Computed values

| Compound | Symmetry | Case | Theory | Remark | Result | experimental value |
|---|---|---|---|---|---|---|
| cubic Mn8InCo15Si8 | F-43m | - | r2SCAN meta-GGA | - | unit-cell parameter a 11.36 Å | - |
| monoclinic Cu2I4BrCl | Pm | - | PBEsol+U | doubtful: it includes the strain energy of another functional's geometry | ΔH_mix relative to CuI2Br (P21/m) and CuI2Cl (P21/m) 2.173 meV/atom | - |
| monoclinic Cs2PbBr4 | C2/m | (100)-oriented surface, 18.7 Å thick film | HSE06 hybrid DFT | - | computed VBM–CBM gap 3.67 eV | - |
| cubic V2MoCr | Fm-3m | (110)-oriented surface, 12.6 Å thick film | DFT (PBEsol) | - | density of states within about 0.2 eV of the Fermi energy 1.007 states/eV per atom | - |
| rhombohedral GdCuO2 | R-3m | - | DFT (PBEsol) | - | total magnetic moment per atom 1.75 μ_B/atom | - |
| Sb2STe2 | - | sheet | BLYP | doubtful | valence band maximum below the vacuum level 5.19 eV | - |
| tetragonal UPdSb2 | P4/nmm | neutral interstitial Pd, 32-atom supercell, referenced to the pure elements | DFT (PBEsol) | - | energy of formation 0.63 eV | - |
| bixbyite In2O3 | Ia-3 | Rh substituting for In (site 1 of 2), 1 in 16 | GW (G₀W₀@r2SCAN) | - | computed largest eigenvalue gap in the neighborhood of the Fermi level 1.173 eV; computed E_LUMO − E_HOMO 1.167 eV | undoped In2O3 (bixbyite, Ia-3): band gap 2.93 eV |
| tetragonal La2Pd2In | P4/mbm | - | r2SCAN meta-GGA | doubtful | density of states within about 0.2 eV of the Fermi energy 0.540 states/eV per atom | - |
| monoclinic Mn4PSb2As | Pm | - | HSE12s | - | density of states within about 0.4 eV of the Fermi energy 0.381 states/eV per atom; degree of spin polarisation around EF -17.63 %; highest spin moment of any atom 3.862 μ_B | - |
| Nb4NiAs | P4/mcc | (101) surface, 3.9 Å film | MACE-MPA-0 (machine-learned potential) | - | surface energy σ 1.84 J/m2 | - |
| Co2NiCu2 | I4mm | - | HSE06 hybrid DFT | - | computed VBM–CBM gap 0.00 eV | - |
| tetragonal Ti2InGa | P4/mmm | Hf-for-Ti substitution, 1/16 substitution | DFT (PBEsol) | - | density of states within about 0.4 eV of the Fermi energy 0.741 states/eV per atom | - |
| monoclinic In5P3Sb2 | C2 | neutral antisite Sb on the P sublattice (site 1 of 2), 30-atom supercell | DD-RSH-CAM | - | computed largest eigenvalue gap in the neighborhood of the Fermi level 0.773 eV; computed E_LUMO − E_HOMO 0.773 eV | - |
| U3Si | I4/mcm | (101) surface, 9.7 Å film | r2SCAN meta-GGA | - | work function Φ 3.47 eV | - |
| tetragonal HfMn4As2 | P42/mnm | (100)-oriented surface, 10.4 Å thick film | DFT (PBEsol) | doubtful | total magnetic moment per atom 0.48 μ_B/atom | - |
| tetragonal Co2PdAl3 | P4/mmm | (110)-oriented surface, 4.0 Å thick film | r2SCAN+rVV10 | - | total magnetic moment per atom 0.41 μ_B/atom | - |
| orthorhombic Ca2ZrO4 | Pbam | (010)-oriented surface, 19.6 Å thick film | HSE06 hybrid DFT | - | computed Eg^dir 4.650 eV | - |
| orthorhombic HfSb3 | Cmcm | - | PET-OMat-S (machine-learned potential) | - | θD^el 220.6 K | - |
| trigonal Tb2O3 | P-3m1 | (0001)-oriented surface, 5.8 Å thick film | HSE06 hybrid DFT | doubtful | electron affinity χ 2.11 eV | - |
| rhombohedral MnCo4Ga3 | R-3m | - | WC | - | density of states within about 0.4 eV of the Fermi energy 0.622 states/eV per atom; highest spin moment of any atom 2.815 μ_B | - |
| AlB2-type CrB2 | - | (10-11)-oriented surface, 7.7 Å thick film | r2SCAN meta-GGA | doubtful | work function Φ 4.98 eV | CrB2 (P6/mmm): work function 3.2 eV (298 K) |
| orthorhombic MgZn2S2Te | Imm2 | (100)-oriented surface, 8.0 Å thick film | DFT-LDA | - | valence band maximum below the vacuum level 5.49 eV | - |
| trigonal Cd2Zn2S3Te | P3m1 | Se-for-Te substitution (next to 1 Cd and 3 Zn), 1/6 substitution | SevenNet-0 (machine-learned potential) | - | substitution energy -0.59 eV | - |
| triclinic CaGa4 | P-1 | - | r2SCAN+SOC | - | density of states within about 0.4 eV of the Fermi energy 0.186 states/eV per atom | - |
| tetragonal GaP | P42/mnm | (001)-oriented surface, 7.7 Å thick film | DFT (PBEsol) | - | electron affinity χ 4.09 eV | GaP (F-43m): electron affinity 3.7 eV |
| tetragonal Cs2AuMnBr6 | I4/mmm | (100)-oriented surface, 3.9 Å thick film | PBEsol+DMFT | - | max. long-lived d moment (PM state) 4.217 μ_B; largest unscreened (instantaneous) d-shell local moment 4.301 μ_B | - |
| monoclinic AgMnBr3 | C2/m | - | MACE-MPA-0 (machine-learned potential) | without LO-TO splitting | highest optical phonon frequency at Γ 176 1/cm | - |
| monoclinic Ba2LaZrO6 | C2/m | neutral antisite La on the Ba sublattice, 30-atom supercell | DFT (PBEsol) | - | density of states within about 0.4 eV of the Fermi energy 0.806 states/eV per atom | - |
| cubic PdIn | Pm-3m | As-for-In substitution, 1/16 substitution | rev-vdW-DF2 | doubtful: it includes the strain energy of another functional's geometry | substitution energy 0.55 eV | - |
| monoclinic Hf8C3N4 | C2/m | B-for-C substitution (site 1 of 2), 1/6 substitution | DFT (PBEsol) | - | substitution energy 0.93 eV | - |
| tetragonal CoAu5 | P4/mmm | (110)-oriented surface, 8.1 Å thick film | r2SCAN meta-GGA | - | surface energy σ 1.17 J/m2 | - |